CsHgAs3O6 (R3) was studied in PBE0@PBE, where its calculated band gap equals 3.5 eV.
Within DFT (PBEsol), Si7C3 (#44) (P = 8 GPa) is found to have a density of states within about 0.2 eV of the Fermi level of 0.235 states/eV per atom.
Within DFT (PBEsol), Sn2SeTe (#123) (lattice fixed to that of Pb2SeTe) is found to have a calculated band gap of 0.0 eV.
AlNbO2Se2 (#65) was studied in PET-OMat-S (machine-learned potential), where its shear modulus (Hill average) equals 32.73 GPa, its Young's modulus (Hill average) equals 90.79 GPa, its Poisson's ratio (Hill average) equals 0.387, its longitudinal speed of sound in a polycrystal equals 5.738 km/s, its transverse speed of sound in a polycrystal equals 2.465 km/s and its elastic Debye temperature equals 329.6 K.
Sn2WMoS8 (#25) (under uniaxial strain of +3% in the [100] direction) was studied in optB88-vdW, where its calculated band gap equals 0.0 eV.
YScAlN3 (#156) was studied in optB88-vdW, where its volume equals 12 Å³/atom.
Within DFT (PBE), HfZrO4 (I41/a) (+1.6% uniaxial strain along [001], other dimensions held) (remark: doubtful) is found to have a hole mass (harmonic mean over directions) of 1.323 m_e.
Nb3Al5 (#47) (biaxially strained by -0.75% in the (001) plane) was studied in DFT (PBEsol), where its volume equals 16 Å³/atom.
BAl2N3 (#156) was studied in DFT (PBEsol), where its calculated smallest direct gap equals 3.939 eV.
InGa2N3 (#156) was studied in DFT-LDA, where its energy of formation equals -0.5 eV/atom.
ScTaIn2 (#65) was studied in DFT (PBEsol), where its volume equals 20 Å³/atom.
Ge3Si3N8 (#166) was studied in PET-MAD-S 1.6 (machine-learned potential), where its bulk modulus equals 280 GPa.